{"compound": "BaAl4", "space_group": "I4/mmm", "method": "r²SCAN", "electron-phonon resistivity at 300 K [micro-ohm cm]": 24.0}
{"compound": "MgZn2-type Tc2Th", "method": "PBEsol + spin-orbit coupling", "electron-phonon resistivity at 300 K [micro-ohm cm]": 63.0}
{"compound": "L12 Al3Hf", "method": "PBEsol + spin-orbit coupling", "electron-phonon resistivity at 300 K [micro-ohm cm]": 8.2, "lab value": "Al3Hf (I4/mmm): resistivity 16.8 μΩ cm (293 K)"}
{"compound": "WC-type RuB", "method": "r²SCAN", "electron-phonon resistivity at 300 K [micro-ohm cm]": 6.6}
{"compound": "Heusler AlNbCo2", "space_group": "Fm-3m", "method": "PBEsol", "electron-phonon resistivity at 300 K [micro-ohm cm]": 32.0}
{"compound": "Ti3Zn3O", "space_group": "Fd-3m", "method": "r²SCAN", "electron-phonon resistivity at 300 K [micro-ohm cm]": 120.0}
{"compound": "ThCr2Si2-type Ir2YSi2", "method": "PBEsol + spin-orbit coupling", "electron-phonon resistivity at 300 K [micro-ohm cm]": 19.0}
{"compound": "Pd6MnV", "space_group": "P4/mmm", "method": "PBEsol", "electron-phonon resistivity at 300 K [micro-ohm cm]": 28.0}
{"compound": "MnFeGa", "space_group": "Pnma", "method": "PBEsol", "electron-phonon resistivity at 300 K [micro-ohm cm]": 24.0}
{"compound": "RhYGe", "space_group": "Pnma", "method": "r²SCAN", "electron-phonon resistivity at 300 K [micro-ohm cm]": 50.0}
{"compound": "BiNiSe", "space_group": "P213", "method": "r²SCAN", "electron-phonon resistivity at 300 K [micro-ohm cm]": 40.0}
{"compound": "Pt4Si", "space_group": "P4/nmm", "method": "r²SCAN", "electron-phonon resistivity at 300 K [micro-ohm cm]": 12.0}
{"compound": "MoPt2-type Ni2V", "method": "r²SCAN", "electron-phonon resistivity at 300 K [micro-ohm cm]": 14.0}
{"compound": "SnNiNd", "space_group": "Pnma", "method": "r²SCAN", "electron-phonon resistivity at 300 K [micro-ohm cm]": 78.0}
{"compound": "Rh3Zn2Sn", "space_group": "P-3m1", "method": "PBEsol + spin-orbit coupling", "electron-phonon resistivity at 300 K [micro-ohm cm]": 4.8}
{"compound": "Zr3Si2", "space_group": "P4/mbm", "method": "r²SCAN", "electron-phonon resistivity at 300 K [micro-ohm cm]": 34.0}